DFT results

* Al diffusion in bulk fcc Rh: RPBE (remark: the same calculation in r2SCAN missed its lab check) migration barrier of the pair of substitutional Al and a vacancy on Rh sites 1.55 eV